{"compound": "Mg5Au", "space_group": "Cmmm", "system": "197Au Mössbauer spectrum", "method": "DFT (r2SCAN)", "Au quadrupole splitting [mm/s]": 0.64, "gold electric field gradient (Vzz) [×10²¹ V/m²]": 6.03, "Au quadrupolar asymmetry parameter ηQ": 0.18}
{"compound": "In₀.₁₈₇₅Ga₀.₈₁₂₅As₀.₆₂₅Sb₀.₃₇₅/In₀.₃₇₅Ga₀.₆₂₅P₀.₃₇₅Sb₀.₆₂₅ heterojunction, (001) orientation, at the in-plane lattice constant of In₀.₇₅Ga₀.₂₅As", "method": "HSE06 with spin–orbit coupling", "conduction-band offset (In₀.₃₇₅Ga₀.₆₂₅P₀.₃₇₅Sb₀.₆₂₅ minus In₀.₁₈₇₅Ga₀.₈₁₂₅As₀.₆₂₅Sb₀.₃₇₅) [eV]": 0.325, "calculated energy gap of In₀.₃₇₅Ga₀.₆₂₅P₀.₃₇₅Sb₀.₆₂₅ [eV]": 0.702}
{"compound": "BaMgF4", "space_group": "Cmc21", "method": "DFT (r2SCAN)", "temperature derivative of thermal pressure in the a direction at 300 K [MPa/K]": 3.9, "∂Pb/∂T at constant strain at 300 K [MPa/K]": 2.7, "c-axis thermal pressure coefficient at 300 K [MPa/K]": 3.0}
{"compound": "BaBr₄", "space_group": "P-1, triclinic", "method": "r2SCAN+rVV10 shifted to the HSE06 gap", "calculated offset of the absorption onset above the band gap [eV]": 0.26}
{"compound": "Na₂PdIrF₈", "space_group": "P-1, triclinic", "method": "DFT (r2SCAN)", "calculated electronic band gap Eg with SOC included [eV]": 0.54}
{"compound": "amorphous Si₀.₃₆₃₆N₀.₁₈₁₈O₀.₄₅₄₅", "system": "Si(O), site average", "method": "hybrid DFT (HSE06)", "remark": "this method failed its lab check in oxides; a learned potential made the glass; HSE06 spreads holes too much in silica", "(0/-1) thermodynamic transition level above the valence band edge [eV]": 3.76, "(0/-1) thermodynamic transition level below the conduction band edge [eV]": 1.69, "(-1/-2) thermodynamic transition level above the valence band edge [eV]": 4.59, "(-1/-2) thermodynamic transition level below the conduction band edge [eV]": 0.86, "(+2/0) thermodynamic transition level above the valence band edge [eV]": 1.53, "(+2/0) thermodynamic transition level below the conduction band edge [eV]": 3.93}
{"compound": "IrTe₂ contact to monolayer MoTe₂", "method": "r2SCAN+rVV10 with HSE06 band edges", "remark": "this method failed a lab check: a barrier's change between two contacts, against spectra", "n-type Schottky barrier [eV]": 0.837, "p-type Schottky barrier [eV]": 0.539}
{"compound": "MnFe₂Al₃", "space_group": "Pmmm, orthorhombic", "method": "DFT (r2SCAN)", "Fermi-level DOS projected onto Mn 3d orbitals (per eV per Mn atom)": 0.47, "Fermi-level DOS projected onto Fe 3d orbitals (per eV per Fe atom)": 0.58, "Fermi-level DOS projected onto Al 3p orbitals (per eV per Al atom)": 0.16}
{"compound": "orthorhombic YFeO3", "space_group": "Pnma", "method": "r2SCAN with spin–orbit coupling", "magnetocrystalline anisotropy energy per unit volume [MJ/m³]": 0.021, "magneto-crystalline anisotropy energy E_MCA [meV per magnetic atom]": 0.0075, "experimental value": "magnetic anisotropy constant = 0.043 MJ/m³ (uniaxial constant Ku)"}
{"compound": "Y2(CN2)3", "space_group": "R-3c", "system": "interstitial N, in equilibrium with the phases into which the crystal would decompose", "method": "r2SCAN with HSE06 band edges", "remark": "further charges may be stable", "formation energy in the +1 charge state with the Fermi level at the valence band maximum [eV]": 0.65}
{"compound": "CaPt2Au4", "space_group": "I4/mmm", "system": "197Au Mössbauer spectrum", "method": "DFT (r2SCAN)", "Au quadrupole splitting [mm/s]": 2.86, "gold electric field gradient (Vzz) [×10²¹ V/m²]": 24.8, "Au quadrupolar asymmetry parameter ηQ": 0.73}
{"compound": "C", "space_group": "Fd-3m, cubic", "system": "As(C)–As(C) center", "method": "hybrid DFT (HSE06)", "magnetic moment (q = +2) [μ_B]": 0}